First-principles data

| formula | space group | system | theory | remark | result |
|---|---|---|---|---|---|
| α-alumina | - | point defect $\mathrm{Ca_{Al}}$, charge +1, spin 1, about C1 symmetry, nucleus: O with 3 Al at 1.86 to 1.95 Å, 1 O at 2.14 Å and 1 Ca at 2.16 Å, 2.14 Å from the atom with the most spin | HSE06 | - | a$_{iso}$(¹⁷O) -32.8 MHz; A$_{dip}$(¹⁷O) (A∥ = A$_{iso}$ + 2A_dip) -36.2 MHz; oxygen-17 quadrupole coupling constant (QCC) -6.76 MHz; asymmetry of the EFG tensor 0.25; local spin population from Voronoi analysis 0.433 electrons; l = 0 projected spin population in the atom's PAW sphere 0.011 electrons |
| monoclinic ZrO2 | P21/c | C on O's site next to Ge on Zr's site, charge -1, spin 1/2, on the O site with 4 Zr at a mean 2.21 Å, about C1 symmetry, nucleus: O with 3 Zr at 2.04 to 2.15 Å, 2.71 Å from the atom with the most spin | HSE06 | this charge is never the stable one | a$_{iso}$(¹⁷O) -7.70 MHz; A$_{dip}$(¹⁷O) (A∥ = A$_{iso}$ + 2A_dip) -2.61 MHz; oxygen-17 quadrupole coupling constant (QCC) -1.08 MHz; asymmetry of the EFG tensor 0.51; local spin population from Voronoi analysis 0.017 electrons; l = 0 projected spin population in the atom's PAW sphere 0.001 electrons |
| beta-gallium oxide | - | $\mathrm{Li_{i}}$-$\mathrm{Fe_{Ga}}$ complex, charge +1, spin 5/2, on the Ga site with 6 O at a mean 2.00 Å, about C1 symmetry, nucleus: O with 2 Ga at 1.84 Å and 1 Fe at 1.95 Å, 1.95 Å from the atom with the most spin | HSE06 | - | a$_{iso}$(¹⁷O) -15.8 MHz; A$_{dip}$(¹⁷O) (A∥ = A$_{iso}$ + 2A_dip) -1.89 MHz; oxygen-17 quadrupole coupling constant (QCC) 5.91 MHz; asymmetry of the EFG tensor 0.14; local spin population from Voronoi analysis 0.114 electrons; l = 0 projected spin population in the atom's PAW sphere 0.009 electrons |
| HfO2 | Pca21 | Ti on Hf's site next to Zr on Hf's site, charge +1, spin 1/2, about C1 symmetry, nucleus: O with 1 Ti at 1.88 Å, 1 Hf at 2.22 Å and 1 Zr at 2.51 Å, 2.3 Å from the atom with the most spin | r2SCAN on HSE06 geometries | a lower, rearranged state exists; the electron may be partly the host's own; in a test radical the isotropic part was over 25% off the all-electron value | a$_{iso}$(¹⁷O) -56.1 MHz; A$_{dip}$(¹⁷O) (A∥ = A$_{iso}$ + 2A_dip) -53.8 MHz |
| HfZrO4 | Pc | W on Hf's site next to interstitial H, polar orthorhombic phase, Hf and Zr in alternate (001) planes, charge -2, spin 1/2, about C1 symmetry, nucleus: O with 2 Zr at 2.11 to 2.26 Å, 1 Hf at 2.27 Å and 1 W at 2.29 Å, 2.29 Å from the atom with the most spin | HSE06 | - | a$_{iso}$(¹⁷O) -7.97 MHz; A$_{dip}$(¹⁷O) (A∥ = A$_{iso}$ + 2A_dip) -2.52 MHz; oxygen-17 quadrupole coupling constant (QCC) -1.63 MHz; asymmetry of the EFG tensor 0.67; local spin population from Voronoi analysis 0.023 electrons; l = 0 projected spin population in the atom's PAW sphere 0.001 electrons |
| rutile germanium dioxide | P4$_2$/mnm | point defect $\mathrm{Cr_{Ge}}$, charge -1, spin 3/2, about D2h symmetry, nucleus: O with 3 Ge at 1.87 to 1.92 Å, 3.94 Å from the atom with the most spin, mean of 8 alike | PBEsol on HSE06 geometries | - | a$_{iso}$(¹⁷O) -0.66 MHz; A$_{dip}$(¹⁷O) (A∥ = A$_{iso}$ + 2A_dip) -0.21 MHz; oxygen-17 quadrupole coupling constant (QCC) 7.78 MHz; local spin population from Voronoi analysis 0.002 electrons |
| α-quartz silica | P3$_2$21 | $\mathrm{Na_{i}}$-$\mathrm{Hf_{Si}}$ complex, charge 0, spin 1/2, about C1 symmetry, nucleus: O with 2 Si at 1.61 Å, 3.35 Å from the atom with the most spin | DD-PBE0 on HSE06 geometries | this charge is never the stable one | a$_{iso}$(¹⁷O) -26.4 MHz; A$_{dip}$(¹⁷O) (A∥ = A$_{iso}$ + 2A_dip) -1.50 MHz; oxygen-17 quadrupole coupling constant (QCC) -5.65 MHz; local spin population from Voronoi analysis 0.045 electrons |
| cubic yttrium oxide | - | $\mathrm{V_{O}}$-$\mathrm{Si_{Y}}$ complex, charge 0, spin 1/2, on the Y site with 6 O at a mean 2.28 Å, about C1 symmetry, nucleus: O with 1 Si at 1.68 Å and 3 Y at 2.41 to 2.48 Å, 1.68 Å from the atom with the most spin | PBEsol on HSE06 geometries | this charge is never the stable one | a$_{iso}$(¹⁷O) -2.71 MHz; A$_{dip}$(¹⁷O) (A∥ = A$_{iso}$ + 2A_dip) -6.49 MHz; oxygen-17 quadrupole coupling constant (QCC) -2.19 MHz; local spin population from Voronoi analysis 0.043 electrons |
| hexagonal lanthanum oxide | - | point defect $\mathrm{Fe_{La}}$, charge +3, spin 2, about C1 symmetry, nucleus: O with 1 Fe at 1.70 Å and 3 La at 2.65 to 2.94 Å, 1.7 Å from the atom with the most spin | DD-PBE0 on HSE06 geometries | this charge is never the stable one; a lower, rearranged state exists | a$_{iso}$(¹⁷O) -9.15 MHz; A$_{dip}$(¹⁷O) (A∥ = A$_{iso}$ + 2A_dip) 9.32 MHz; oxygen-17 quadrupole coupling constant (QCC) -6.70 MHz; local spin population from Voronoi analysis 0.141 electrons |
| wurtzite ZnO | - | technetium on the zinc site, charge +3, spin 1, about C3v symmetry, nucleus: O with 1 Tc at 1.83 Å and 3 Zn at 2.13 to 2.24 Å, 1.83 Å from the atom with the most spin, mean of 3 alike | HSE06 | - | a$_{iso}$(¹⁷O) -3.03 MHz; A$_{dip}$(¹⁷O) (A∥ = A$_{iso}$ + 2A_dip) -8.83 MHz; oxygen-17 quadrupole coupling constant (QCC) 4.11 MHz; asymmetry of the EFG tensor 0.78; local spin population from Voronoi analysis 0.084 electrons; l = 0 projected spin population in the atom's PAW sphere 0.001 electrons |
| zirconium silicate | I4$_1$/amd | $\mathrm{H_{i}}$-$\mathrm{H_{i}}$ complex, charge +1, spin 1/2, about C1 symmetry, nucleus: O with 1 H at 0.99 Å, 1 Si at 1.69 Å and 2 Zr at 2.30 to 2.59 Å, 2.3 Å from the atom with the most spin | r2SCAN on HSE06 geometries | this charge is never the stable one; in a test radical the isotropic part was over 25% off the all-electron value | a$_{iso}$(¹⁷O) 0.10 MHz; A$_{dip}$(¹⁷O) (A∥ = A$_{iso}$ + 2A_dip) -1.12 MHz |